formula & system & method & remark & result \\
\hline
amorphous In-Ga-Zn-O (In:Ga:Zn = 1:2:1) & O atom (bonded to 2 Ga and 1 Zn; 3.92 Å from the defect) at an O vacancy holding one H (charge +1; as H on metal; the missing O was bonded to 1 In and 2 Ga; nearest metals Ga at 1.8 Å, In at 1.9 Å, Ga at 2.2 Å, Ga at 3.6 Å and Ga at 3.7 Å) & LAK on r2SCAN geometries & such values missed their lab check; a learned potential made the glass; includes a lasting rearrangement of the glass & C_Q(¹⁷O) 3.83 MHz \\
bare Si(100) p(2×2) surface with tilted dimers & surface Si atom (bonded to 3 Si, and to Si of the adsorbate; 0.2 Å below the adsorbate-free surface's top heavy atom) beside the adsorbed product of the step SiMe3Cl → SiMe3* + Cl*, coverage 0.85 per nm² & r2SCAN ΔSCF on r2SCAN+rVV10 geometries & its lab check passed, but had no case like this; the product may have lower forms & Si 2p3/2 BE (vs. E$_{vac}$ of the adsorbate-free surface, one-point calibration to experiment) 104.18 eV; Si 2p3/2 CLS relative to the substrate component -0.07 eV; initial-state component of the Si 2p3/2 binding energy shift with respect to the substrate line -0.16 eV; final-state (screening) contribution to the Si 2p3/2 binding energy shift from the substrate line 0.09 eV \\
bare TiN(100) vs. amorphous SiO$_2$ (4.1 OH nm⁻²) & initial uptake of RuO4 after the inhibitor trimethoxy(phenyl)silane (100 Pa; a full layer wherever it stays), precursor at 10 Pa & transition-state theory on r2SCAN+rVV10 (no better than guessing on published processes) & this method missed its lab check on sticking probabilities; first steps on ideal surfaces, not a film's selectivity; one patch of a glass that a learned potential made; the limits are for a further step that takes 1 s or no time; the slab has a lower form; this approach missed its lab check on selectivity; uptake on TiN(100) may be too high & log₁₀ of uptake rate on TiN(100) over SiO$_2$ (lower limit, 150 °C) 11.3; log₁₀ of uptake rate on TiN(100) over SiO$_2$ (lower limit, 250 °C) 10.0; log₁₀ of uptake rate on TiN(100) over SiO$_2$ (lower limit, 350 °C) 9.1; log10 of the TiN(100)/SiO$_2$ uptake rate ratio, upper limit, at 150 °C 23.4; log10 of the TiN(100)/SiO$_2$ uptake rate ratio, upper limit, at 250 °C 22.0; log10 of the TiN(100)/SiO$_2$ uptake rate ratio, upper limit, at 350 °C 21.1 \\
intermediate in the aqueous cleavage of the Si-Si bond of SiH2(OH)-SiH2BH3⁻ (a cluster model of boron-doped silicon) by HF & 3 further explicit waters, etchant at 1 mol/L, associative path; at this point: adduct & ωB97M-V/SMD//B3LYP-D4 & - & Wiberg bond index of the Si–Si bond to the leaving group 0.95; partial charge on the central Si from IAO population analysis 0.85 e; IAO charge on the leaving Si 0.28 e; WBI(Si–F, new bond) 0.32 \\
elementary step MoO(NH$_3$)Cl$_2$* → MoO(NH$_2$)Cl$_2$* + H* on β-Mo$_2$N(001) (Mo/N termination) & - & rev-vdW-DF2 & - & breaking N-H bond distance at the TS 1.29 Å; transition-state imaginary-mode wavenumber with immobile slab atoms, sign dropped 1033 cm-1; net atomic Bader charges summed over the adsorbate in the transition state -1.13 e; ZPE correction to the forward barrier -0.16 eV \\
EtSH adsorbed on dried amorphous SiO2, with strained, exposed Si and 1.4 free OH per nm² & coverage 0.69 per nm², reacted: split into C2H5S (on Si) and H (on O), 1 S-H bond opened & ωB97M-V//r2SCAN+rVV10 & the same calculation in r2SCAN+rVV10 missed its lab check; one small patch, and a learned potential made the glass; the surface is metastable, as it has a lower form; other products may be lower & reactive adsorption energy relative to the gas-phase molecule (negative = exothermic) -1.16 eV \\
clean (100) surface of TiN & reaction Mo(PhEt)2 → Mo(PhEt)* + PhEt* (Mo(PhEt)2 = bis(ethylbenzene)molybdenum) at a full inhibitor layer of acetic acid (bound by AcOH → C2H3O2* + ½ H2; 5.6 per nm²), less one molecule per cell,, 1.78 nm² cell, gas at 10 Pa & transition-state theory on optB88-vdW//r2SCAN+rVV10 & not checked against measurements; a by-product's leaving isn't counted; a spectator ligand has slipped on or left its metal; from a constrained structure, not a true saddle; with estimated vibrations & log10 of the net rate per site in s⁻¹ at 150 °C, ignoring competing reactions -20.0; log10 of the net rate per site in s⁻¹ at 250 °C, ignoring competing reactions -16.4; log10 of the net rate per site in s⁻¹ at 350 °C, ignoring competing reactions -14.0 \\
W (single atom) / free-standing 1L h-BN with tetravacancy (1 B + 3 adjacent atoms missing) & where it lands & r2SCAN+rVV10 & this method missed its lab check & perpendicular distance from the mid-plane of the sheet 0.07 Å \\